MoF6 adsorbed on bare Ru(0001), coverage 0.99 per nm², intact / vdW-DF2 (remark: the same calculation in r2SCAN+rVV10 missed its lab check; at best metastable, as a reacted form is lower in r2SCAN+rVV10) / adsorption energy E_ads (negative = exothermic): -1.19 eV
gas-phase reaction CH3Cl → CH2Cl + H / r2SCAN-D4//PBE0-D3(BJ) / reaction enthalpy for bond cleavage at 298 K: 392.8 kJ mol⁻¹
amorphous In-Ga-Zn oxide (In:Ga:Zn = 3:1:2), O atom (bonded to 2 In and 2 Zn at 1.89 to 2.34 Å), defect-free, quenched sample 7 / r2SCAN with semicore states (remark: such values missed their lab check; a learned potential made the glass) / ¹⁷O QCC (C_Q): 2.67 MHz
gas-phase reaction WCl4(OH)2 → WCl4(OH) + OH / a collision-limit estimate on CCSD(T)//PBE0-D3(BJ) (remark: not checked against measurements) / log10 of an upper bound on the high-pressure rate constant in s⁻¹ at 200 °C: -13.1 / log10 of an upper bound on the high-pressure rate constant in s⁻¹ at 300 °C: -7.6 / log10 of an upper bound on the high-pressure rate constant in s⁻¹ at 400 °C: -3.7
the gas-phase reaction Co(acac)2 + HF → CoF(acac) + Hacac, acac: acetylacetonato / r2SCAN-D4//PBE0-D3(BJ) (remark: not checked against measurements; the saddle lies below the separated products; the barrier from the reactants' complex may be much higher) / ΔH^‡ at 298 K for one step, referenced to isolated reactants: -1.1 kJ mol⁻¹
clean 2×1 two-atomic-layer Ge film on Si(001), neutral Ga atom on Si's site, 2.36 nm² cell / r2SCAN+rVV10 / mean length of the Ga atom's bonds to the host (in the third atomic layer (between the dimer rows)): 2.42 Å / mean length of the Ga atom's bonds to the host (in the fourth atomic layer (between the dimer rows)): 2.40 Å / mean length of the Ga atom's bonds to the host (in the fourth atomic layer (under a dimer row)): 2.39 Å / average bond length between a Ga atom in the sixth atomic layer and its host neighbors: 2.38 Å / mean length of the Ga atom's bonds to the host (in the ninth atomic layer): 2.38 Å
reaction SiN(CH3)2* + H* → HN(CH3)2* + Si* on Si-terminated C49-TiSi2(021) (axes a < c < b) / harmonic transition-state theory on optB88-vdW//rev-vdW-DF2 (remark: the same calculation in rev-vdW-DF2 missed its lab check on barriers; the saddle is only one stage's, and another may be higher; DFT didn't follow the whole path) / 200 °C forward rate constant per site at unit coverages, log10(k/s⁻¹): -2.0 / 300 °C forward rate constant per site at unit coverages, log10(k/s⁻¹): 0.6 / 400 °C forward rate constant per site at unit coverages, log10(k/s⁻¹): 2.4 / log10 kb (s⁻¹ per site, unit coverages) at 300 °C: 5.4
10-cation-layer α-Al2O3(01-12) slab (corundum, R-3c) in vacuum, indexed on a 4.8 × 4.8 × 13.0 Å cell, bare / one-shot HSE06 on r2SCAN+rVV10 orbitals and geometries (remark: not checked against measurements; the k-mesh can miss a band edge) / IP (average of both sides): 7.47 eV / mean electron affinity of the two faces: 1.61 eV / computed energy gap (counting any surface states): 5.86 eV
gaseous SiF(NMe2)3, name: tris(dimethylamino)fluorosilane / ωB97X-D3(BJ) / Hirshfeld charge on Si: 0.49 e / Hirshfeld charge on F: -0.21 e / Hirshfeld group charge per coordinated dimethylamide: -0.09 e
bare (110) face of tungsten, reaction Hf(NMe2)4 → C8H23HfN4* + H* (by C-H scission; Hf(NMe2)4 = tetrakis(dimethylamido)hafnium) at a full inhibitor layer of trimethoxy(phenyl)silane (bound by SiPh(OMe)3 → SiC9H13O3* + ½ H2; 1.3 per nm²), 1.48 nm² cell / optB88-vdW//r2SCAN+rVV10 (remark: not checked against measurements; other bonds change too) / energy change of reaction from isolated reactants to adsorbed products: -1.54 eV
reaction Mo((CH3)3CN)* + O* → Mo(CH3C(CH2)(CH3)N)* + OH* on Mo(110) / harmonic transition-state theory on r2SCAN+rVV10//rev-vdW-DF2 (remark: the same calculation in rev-vdW-DF2 missed its lab check on barriers; the barrier may be far too high, as the path may not begin at the reactant's lowest pose) / log10 kb (s⁻¹ per site, unit coverages) at 300 °C: 5.2
polar orthorhombic (Pca21) HfO2 with Al on 12.5% of the cation sites and compensating vacancies on 3.12% of the O sites, with the dopants clustered on neighbouring sites, stress-free, Hf28Al4O62 cell / r2SCAN+rVV10 / mean static relative permittivity at constant strain: 19.9 / static dielectric tensor component ε11 at fixed strain, with 1 along the long axis a: 17.3 / ε22^S (static): 21.2 / ε33^S (static, polar axis c): 21.3
GaInO4Zn [P2/m], osmium substitutional on gallium, with its cations ordered, net spin 2 μB at charge +1 and 3 μB at charge 0 / HISS (remark: this method missed its lab check) / (0/1+) donor level above the valence band: 3.23 eV / (0/1+) donor level below the conduction band: 0.82 eV
AlNi [Pm-3m], pair of off-center substitutional C atoms on Ni sites, CsCl type structure, 108-site supercell, 3.43 Å apart, on lattice sites 2.86 Å apart, sharing no host neighbours, each C beside 1 Ni and 4 Al / DFT (r2SCAN) / relaxation volume change ΔV_rel on pairing: -1.2 Å3 / maximum host-atom displacement: 0.22 Å / C Bader charge: -2.46 e / minimum C-Ni distance: 1.97 Å / off-center displacement of C: 1.11 Å
Sc-substituted GaN in the zinc blende structure, with a Sc cation site fraction of 45.8%, stress-free, one quasi-random Ga26Sc22N48 cell / HSE06 on r2SCAN+rVV10 geometries (remark: not checked against measurements) / relative energy with respect to the wurtzite phase: 85.0 meV per formula unit
reaction Si2Cl6* → 2 SiCl3* on Si-terminated NbSi2(10-12) precovered with 3.9 CH3O per nm², 1.53 nm² cell / rev-vdW-DF2 (remark: this method missed its lab check on clean surfaces' barriers; the surface itself rearranges; the layer rearranges into a higher form than its reference, and a lower one may exist; only an estimate, as no saddle converged) / apparent activation barrier, referenced to the gas-phase reactant: 0.04 eV
Ga-doped layered hexagonal Al0.67Sc0.33N (8.33% of cation sites, layers held flat), clamped to the wurtzite phase's (0001) plane at +1% biaxial strain, one quasi-random Al28Sc16Ga4N48 cell / DFT (r2SCAN) (remark: not checked against measurements) / film energy relative to the wurtzite-type film: 195.0 meV per formula unit
hydroxylated MgO(111), with 13.1 bridging OH per nm², band of the bend of OH bonded to three Mg and Mo (the higher in wavenumber of 2 such; one mode per cell) at the reacting site after the step O-H* + MoO2Cl2 → O-MoO2Cl* + HCl, 0.9 nm² cell / DFT-PBEsol (remark: not checked against measurements; the product may have lower forms) / per-cell infrared absorption intensity for light polarized normal to the surface: 130 km/mol
gas-phase reaction [RhCl(CO)2]2 → 2 RhCl(CO)2 / a collision-limit estimate on CCSD(T)//PBE0-D3(BJ) (remark: not checked against measurements) / log10 of an upper bound on the high-pressure rate constant in s⁻¹ at 200 °C: -7.6 / log10 of an upper bound on the high-pressure rate constant in s⁻¹ at 300 °C: -2.7 / log10 of an upper bound on the high-pressure rate constant in s⁻¹ at 400 °C: 0.7
amorphous InGaZnO_x (In/Ga/Zn molar ratio 4/1/1), Zn atom (neighbours O at 1.98, 1.99 and 2.01 Å; H at 1.61 Å; nearest metal In at 2.77 Å; 1.61 Å from the defect) at interstitial H (charge -1; as H on metal; nearest metals Zn at 1.6 Å, In at 1.8 Å, In at 3.0 Å, Ga at 3.2 Å and In at 3.2 Å) / DFT (r2SCAN) (remark: such values missed their lab check; a learned potential made the glass; usually not the lowest form at this charge) / nuclear quadrupole coupling constant C_Q of ⁶⁷Zn: 19.7 MHz / electric field gradient asymmetry parameter: 0.34
the aqueous cleavage of the Si-O bond of SiH3-OSiH3 (a cluster model of hydrogen silsesquioxane) by water, 3 further explicit waters, in pure water, associative path / ωB97M-V/SMD//B3LYP-D4 (remark: this method missed its lab check) / electronic energy of the reactant complex relative to the isolated reactants: -18.1 kJ mol⁻¹ / electronic energy ΔE of transition state 1 (2 hydrogen transfers and Si–O bond formation) referenced to the free reactants: 42.8 kJ mol⁻¹ / electronic energy of the intermediate adduct with respect to the isolated reactants: 42.0 kJ mol⁻¹ / E_elec of transition state TS2 (Si–O cleavage with 2-fold H transfer) relative to the sum of the isolated reactant energies: 43.4 kJ mol⁻¹ / relative electronic energy of the product complex (separated reactants set to zero): -12.2 kJ mol⁻¹
rutile O2Sn, hydrogen at an interstitial site complexed with a vacant tin site, charge -3, C1 but nearly Cs symmetry, local vibrational mode: the highest of 3 found about its light atoms, mainly a stretch of O-H / DFT (r2SCAN) (remark: further local modes may be missing) / deuterium isotopic shift Δν in the harmonic approximation (D substituted for the defect H): -951.3 cm^-1 / harmonic H/D frequency ratio with the defect's H replaced by D: 1.374 / harmonic wavenumber shift Δν for ¹⁸O-for-¹⁶O substitution at one oxygen atom 0.98 Å from the defect's hydrogen: -11.4 cm^-1
tetragonal (P42/nmc) ZrO2 with Sn on 3.12% of the cation sites and uncompensated vacancies on 1.56% of the O sites, stress-free, one quasi-random Zr31SnO63 cell / r2SCAN+rVV10 / average transverse effective charge Z*T of Sn: 3.19 e / average transverse effective charge Z*T of Zr: 5.46 e / average transverse effective charge Z*T of O: -2.74 e
[Fe(C5H9NO2)(OH)(H2O)4]2+ in water, octahedral, sextet, ligand bound by 1 carboxyl O, protonated at amine N; ligand, in any protonation state: L-prolinate / ωB97M-V/SMD//B3LYP-D4 with no outer waters / IAO partial charge of Fe: 1.90 e / intrinsic atomic orbital charge on the L-prolinate ligand: 0.29 e / hydroxo ligand charge q(OH) from IAO population analysis: -0.57 e / ⟨q_IAO⟩ of the H₂O ligands: 0.09 e / intrinsic atomic orbital (IAO) charge of the most positive hydrogen: 0.446 e / unpaired spin population on the Fe atom: 4.30
(Na, Y)-codoped w-ZnO with Na on 8.33% and Y on 8.33% of cation sites, stress-free, one quasi-random Zn40Na4Y4O48 cell / r2SCAN+rVV10 / effective coordination number of oxygen: 3.8 / average bond length of O: 1.992 Å
isolated neutral Ne–In diatomic system, lowest electronic state found, relative to the separate atoms / scalar-relativistic r2SCAN (remark: not checked against measurements) / interaction potential at an internuclear distance of 3 Å: 0.013 eV
SiI4 adsorbate on a bare germanium (100) substrate, p(2×2) buckled-dimer surface, coverage 0.78 per nm², reacted: split into SiI2 (on Ge) and 2 × I (on Ge), 2 I-Si bonds opened / RPBE-D3//r2SCAN+rVV10 (remark: the same calculation in r2SCAN+rVV10 missed its lab check; other products may be lower) / adsorption energy with surface reaction, referenced to the gas-phase molecule (exothermic negative): -2.56 eV
gaseous SiCl3(OCH2CF3)⁻, doublet, anion of: trichloro(2,2,2-trifluoroethoxy)silane / ωB97X-D3(BJ) / zero-point energy correction: 1.430 eV
the reaction CH2CCCHCHCH* + O* → CH2CCCHCHC* + OH* on Rh(211) / harmonic transition-state theory on RPBE//rev-vdW-DF2 / 200 °C forward rate constant per site at unit coverages, log10(k/s⁻¹): -0.6 / 300 °C forward rate constant per site at unit coverages, log10(k/s⁻¹): 1.8 / 400 °C forward rate constant per site at unit coverages, log10(k/s⁻¹): 3.4 / log10 kb (s⁻¹ per site, unit coverages) at 300 °C: -2.0
amorphous In-Ga-Zn oxide (In:Ga:Zn = 5:1:6), In atom (bonded to 5 O; to 6 O without the defect; 2.24 Å from the defect) at an O vacancy (charge +2; the missing O was bonded to 4 In; nearest metals In at 1.8 Å, In at 2.2 Å, In at 2.2 Å, In at 2.8 Å and In at 3.6 Å) / DFT (r2SCAN) (remark: not checked against measurements; a learned potential made the glass; includes a lasting rearrangement of the glass; without the cell's charged background, about 0.2 eV higher per unit of positive charge; with the core hole its sign may differ) / initial-state ΔBE(In 1s) vs. the In mean in the defect-free film: 0.27 eV / In 1s binding energy shift without final-state effects, relative to the same atom in the absence of the defect: 0.20 eV
amorphous phosphosilicate with a 1:8 phosphorus-to-silicon atom ratio (represented by Si32P4O74), reaction P-O + HF → P-F + H-O of one molecule with one P-O bond, mean over 3 typical bonds / rev-vdW-DF2 on r2SCAN+rVV10 geometries (remark: barely checked against measurements; the glass is a bond-switching model; probably about 0.2 eV too low, to judge by coupled cluster on molecules; the H passes by way of another atom; at some sites a higher saddle may lie on the way) / transition-state energy relative to the gas-phase molecule and pristine glass: 0.91 eV / barrier height from the molecule's lowest-energy configuration adjacent to the bond: 1.31 eV
bare, unpassivated (100) TiN, O atom (bonded to 2 H, and to Ti of the surface) of intact adsorbed H2O, coverage 0.86 per nm² / PBEsol ΔSCF on r2SCAN+rVV10 geometries (remark: its lab check passed, but had no case like this) / O 1s binding energy (referenced to the Fermi level, calibrated to one measured line): 534.08 eV